{"formula": "MnFeGa", "sg": "Pnma", "xc": "DFT (r2SCAN)", "volume per atom [A^3/atom]": 13.2}
{"formula": "MgTiN2", "sg": "P3m1", "xc": "DFT-PBEsol", "remark": "without LO-TO splitting", "highest optical phonon frequency at Γ [cm⁻¹]": 689}
{"formula": "C22H18O2", "sg": "P-1", "case": "at 1 GPa", "xc": "HSE06+D3(BJ)", "theoretical bandgap [eV]": 2.99}
{"formula": "Cr6InSi", "sg": "Pm-3", "case": "-2% biaxial strain in the (001) plane", "xc": "PET-OMat-S (machine-learned potential)", "E_strained − E_unstrained [meV/atom]": 12.06, "average of the two in-plane principal stresses (tension taken as positive) [GPa]": -8.040}
{"formula": "Br (elemental bromine)", "sg": "Immm", "xc": "DFT (LDA)", "remark": "doubtful", "energy difference ΔE with respect to the Cmce phase [meV/atom]": 93.60}
{"formula": "MnFe11Ir4", "sg": "Pm-3m", "case": "+1.6% biaxial strain in the (001) plane", "xc": "OFR2", "volume per atom [A^3/atom]": 12.5}
{"formula": "alpha-mercury(II) sulfide", "case": "at 1.5 GPa", "xc": "TPSS", "harmonic mean of the directional hole effective masses [m_e]": 1.100}
{"formula": "Ti3Te4", "sg": "R-3", "case": "-2% biaxial strain in the (0001) plane", "xc": "DFT-PBEsol", "volume per atom [A^3/atom]": 26.6}